Calculated properties

With VASP (PBE, rigid bands), we obtain for CCH|Si3|H with 12.5×10¹² electrons per cm² a Stark shift of the gap of 10 meV and a capacitance-equivalent thickness of 2.00 nm.

Calculations on HF with O=C(O)C(F)(F)C(F)F at 300 °C and 15000 Pa with B3LYP-D3(BJ) saddle energies with OrbMol vibrations in Eyring rates (remark: the pressure is the additive's, beside 1,000 Pa of HF) yield a helper's share of the nitride's rate of 0.88, a log10 of the nitride's etch rate in nm/min of -1.47 and a log10 of the selectivity for nitride of 3.26.

Calculations on SnTeO5 (P21/c) with r²SCAN+rVV10 yield a volume of 12 Å³ per atom.

Calculations on C40 NbSi₂ with DFT-r2SCAN yield a formation energy of -0.5 eV per atom. When NbSi2 (P6222) is measured, the formation enthalpy is -32.1 kcal/mol (298 K).

Calculations on Ca₃La₈N₉H₂ (C2/m) with r²SCAN+rVV10 yield an energy above competing phases of 14 meV/atom.

Calculations on L21 Au₂MnAl with DFT-r2SCAN yield a volume of 16 Å³ per atom.

With VASP (PBEsol with hybrid band edges), we obtain for sodium-doped SnSe with a dopant concentration of 10^19 cm⁻³, grown at 700 °C and anion share 1 a log10 of the holes per cm³ of 19.78, a log10 of the compensating charge per cm³ of 15.97, a log10 of the solubility per cm³ of 20.44 and a supersaturation of -0.457 eV.

With VASP (PBEsol), we obtain for CdTe:Ag (8% MgTe, [Ag] = 10^17 cm⁻³, growth temperature 800 °C, anion share 0.65) a log10 of the holes per cm³ of 17.18, an acceptor level of 0.0725 eV, a log10 of the solubility per cm³ of 19.84 and a supersaturation of -0.781 eV.

With r²SCAN+rVV10, we obtain for the (001) face of Ta₇Mo₂Bi (P4/nmm) a work function of 4.2 eV.

Calculations on Ga₅Al(BO₃)₆ (P3̄) with DFT-r2SCAN yield a bulk modulus of 217 GPa.

With r²SCAN+rVV10, we obtain for the (001) face of Li₂BaI₄ (P4/nbm) a surface energy of 0.2 J/m².

With DFT-r2SCAN, we obtain for CsLaRh4P4 (P4/mmm) a volume of 20 Å³ per atom.

With RPBE, we obtain for the (112) face of AcPtInSn₂ (P4mm) an adsorption energy of CH3 by RPBE of 0.82 eV, an adsorption energy of C by RPBE of 3.52 eV and an adsorption energy of C less that of CH3 by RPBE of 2.70 eV.

Calculations on Co₂Ni₄Ge₃ (P6₃/mcm) with DFT-r2SCAN yield a volume of 12 Å³ per atom.

Calculations on LiCaF3 (R3c) with DFT-r2SCAN yield a density of 3.02 g/cm³, an energy above competing phases of 78 meV/atom and a cohesive energy of 5.00 eV/atom.

Calculations on ThOSe (P4/nmm) with r²SCAN+D4 yield a net magnetic moment of 0.0 μB per atom.

With DFT-r2SCAN, we obtain for HfPd3 (Pm-3m) a net magnetic moment of 0.0 μB per atom.

With DFT-r2SCAN, we obtain for YTaC2 (Pnma) a net magnetic moment of 0.0 μB per atom.

With DFT-PBE, we obtain for the (001) surface of CsRu2P2 (I4/mmm) a surface energy of 0.3 J/m².

With PBEsol interface lineup with HSE06 bulk band edges including spin-orbit coupling, we obtain for NiSi2 on Si, type B, 1/3 Al in plane 0, doped to 3 × 10²⁰ cm⁻³ an electron barrier of 0.592 eV.

Calculations on Mn5Si3-type V₅Si₃ with DFT-r2SCAN yield a density of 5.36 g/cm³, an energy above competing phases of 45 meV/atom, a cohesive energy of 5.25 eV/atom and a states at Fermi level of 0.56 per eV per atom. Experimentally, it has a density of 5.27 g/cm³ (hexagonal, Mn5Si3 type, phase marked (C) in the table).

Calculations on the (0001) face of GaGeSe (P3̄m1) with r²SCAN+rVV10 yield an ionization potential of 5.0 eV.

With DFT-r2SCAN, we obtain for LaIrSi (I4₁md) a formation energy of -1.0 eV per atom.

With r²SCAN+rVV10, we obtain for MnP-type PdGe (Pnma) a density of 9.32 g/cm³, an energy above competing phases of -31 meV/atom, a cohesive energy of 4.69 eV/atom and a states at Fermi level of 0.26 per eV per atom.